DFT results

According to r2SCAN-L, In₂Au₄SbBi (No. 139) has an electronic density of states near the Fermi level (within about 0.4 eV) of 0.421 states/eV per atom.
At the HSE06 level, Au substituting for Cu in NbPtCu4 (F-43m) (1 in 16) shows a ΔE_sub of 0.49 eV.
According to r2SCAN, an As-on-P substitution (AsP) (site 4 of 7) in Al₆BP₇ (No. 160) (substituted fraction x = 1/21) has a ΔE_sub of 0.35 eV.
At the HSE06 level, SnPbSSe(010) surface (No. 8) (6.3 Å slab) shows a mean NN distance of 2.633 Å, a slab thickness between the outermost nuclei of 4.127 Å and a minimum distance between any two atoms of 2.392 Å.
According to r2SCAN, Ag₂Pt₃(110) surface (No. 139) (3.9 Å slab) has a work function of 5.21 eV.
According to HISS, K2PtSb2 (Cmcm) has a theoretical minimum direct band gap of 1.328 eV.
At the HSE06 level, a W-on-Ti substitution (WTi) (site 2 of 3) in Ga₂TaTi₃N₂ (No. 156) (substituted fraction x = 1/12) shows a ΔE_sub of 2.44 eV.
According to PET-OMAD-S+D3(BJ) (machine-learned potential), Hg₂CdSeTe₂ (No. 36) has a ΔEf of -0.16 eV atom⁻¹.
According to N12, a Bi-on-Pb substitution (BiPb) (site 2 of 2) in Pb₂FeAcO₆ (No. 146) (substituted fraction x = 1/6) (remark: doubtful: the moment doesn't fit the electron count, so bands are partly filled on this k-mesh) has a M_tot per cell of 4.876 Bohr magnetons and a largest local magnetic moment (spin contribution) of 3.783 Bohr magnetons.
According to vdW-DF3-opt2, the (001) surface of SrPdIn (Pnma) (4.2 Å film) has a work function of 2.80 eV.
According to HSE06, Ga₂Co₂Ge(101̄0) surface (No. 164) (10.2 Å slab) (remark: doubtful: it includes the strain energy of another functional's geometry) has a surface energy σ of 1.89 J/m^2.
According to mBEEF, PtPdTa₆ (No. 200) (remark: doubtful: the average over energy may be far from the value at the Fermi level itself, and can even change the other way) has an electronic density of states near the Fermi level (within about 0.4 eV) of 0.922 states/eV per atom.